RPBE gives an Al adatom on Mo(211) (remark: the same calculation in r2SCAN+rVV10 missed its lab check on barriers) a minimum activation energy for surface diffusion by hopping of 0.401 eV, a surface migration energy by the hopping mechanism, second easiest direction of 1.660 eV and a surface exchange barrier of 1.528 eV.
r²SCAN-D4//ωB97X-D3(BJ) predicts that gaseous MgCp(vinyl) (name: (cyclopentadienyl)(vinyl)magnesium) (remark: not checked against measurements) has a vertical IP of 8.39 eV and an IP_ad of 7.96 eV.